zinc-blende SnC | PET-MAD-S 1.6 (machine-learned potential) | energy of mixing from C and Sn in the Fd-3m structure 730.4 meV/atom